Simulation summary

* CH3O3PPb in R-3, (11-20) surface, H-terminated, with a half layer of H and C beneath: r2SCAN+rVV10 isotropic part of the surface stress tensor (positive for tension) 0.1 N/m
* HfCo6Ge6 in P6/mmm, (10-11) surface, ending in 2 Ge over 3 Co: r2SCAN meta-GGA isotropic part of the surface stress tensor (positive for tension) 3.1 N/m
* Rh1 V1 in Cmmm, (010) surface, Rh-terminated, with 2 V beneath: r2SCAN meta-GGA isotropic part of the surface stress tensor (positive for tension) 1.4 N/m
* Ni2 P4 Sr1 in Fddd, (111) surface, Sr-terminated, with 2 P beneath: r2SCAN meta-GGA isotropic part of the surface stress tensor (positive for tension) 0.4 N/m
* Ga4 Mg1 Pt2 Sc1 in Amm2, (100) surface, terminated by a half layer of MgPt, with Ga beneath: r2SCAN meta-GGA isotropic part of the surface stress tensor (positive for tension) 0.8 N/m
* B2 S6 Sr3 in C2/c, (10-1) surface, S-terminated, with Sr beneath: r2SCAN meta-GGA isotropic part of the surface stress tensor (positive for tension) 0.2 N/m
* Bi3 Sr5 in P63/mcm, (0001) surface, terminated by a half layer of Sr, with Sr3Bi3 beneath: r2SCAN+rVV10 isotropic part of the surface stress tensor (positive for tension) 0.0 N/m
* Pd2As in Cmc21, (010) surface, ending in As over Pd and Pd: r2SCAN meta-GGA isotropic part of the surface stress tensor (positive for tension) -0.1 N/m